r2SCAN meta-GGA gives Si in Fd-3m (tensile loading in the [210] direction, uniaxial stress state) an interatomic distance for the most elongated Si–Si neighbor pair under 0% tensile strain of 2.356 Å, an interatomic distance for the most elongated Si–Si neighbor pair under 1% tensile strain of 2.363 Å, an interatomic distance for the most elongated Si–Si neighbor pair under 2.5% tensile strain of 2.375 Å, an interatomic distance for the most elongated Si–Si neighbor pair under 5% tensile strain of 2.396 Å, an interatomic distance for the most elongated Si–Si neighbor pair under 7.5% tensile strain of 2.420 Å and an interatomic distance for the most elongated Si–Si neighbor pair under 10% tensile strain of 2.446 Å.